DFT results

compound	system	theory	remark	distance from the attacked La to the leaving O [Å]	distance from the attacked La to the molecule's Cl [Å]	distance from the molecule's Cl to the transferred H [Å]	distance from the leaving O to the transferred H [Å]
amorphous LaAlO3	reaction La-O + HCl → La-Cl + H-O of one molecule with one La-O bond, at one 2.5 Å bond picked for a low transition state, with the attacked La bonded to 6 O, and the leaving O to 1 Al and 3 La at angles of 91°, 111° and 141° to the bond, in the product	r²SCAN+rVV10	a learned potential made the glass; other bonds change too; the molecule falls apart with no barrier	3.78	2.81	1.89	0.99